BaSr3Cd4Sb4Br4 in Pm
functional: r²SCAN
remark: doubtful: it includes the strain energy of another functional's geometry
enthalpy of mixing ΔH_mix from the R-3m end members SrCdSbBr and BaCdSbBr: -0.601 meV atom⁻¹